Computed values

triclinic tantalum niobium oxide TaNbO$_{5}$ (P1, #1), P1 order with 33% unlike pairs
functional: GGA-PBE
remark: doubtful: it includes the strain energy of another functional's geometry
formation enthalpy: -2.74 eV/atom

hexagonal scandium rhenium germanide ScRe$_{6}$Ge$_{6}$ (P6/mmm, #191)
functional: LDA
formation enthalpy: 0.13 eV/atom